Computed values

r²SCAN ΔSCF on r²SCAN+rVV10 geometries predicts that a surface Cu atom (bonded to O, and to N of the adsorbate; 0.4 Å below the adsorbate-free surface's top heavy atom; one of 2 alike) beside intact adsorbed HfCp(NMe2)3 on clean Cu2O(111) slab (coverage 0.81 per nm²) (remark: its lab check passed, but had no case like this; another termination may be more stable; the surface is metastable, as it has a lower form; partly dissociated, with a bond stretched by over 18%; less sure for a transition metal in a compound) has a binding energy offset of the copper 2p3/2 photoemission peak from the substrate's own peak of 0.22 eV, a Cu 2p3/2 CLS in the initial-state approximation, relative to the substrate peak of -0.14 eV and a ΔBE_final(Cu 2p3/2) vs. substrate peak of 0.36 eV.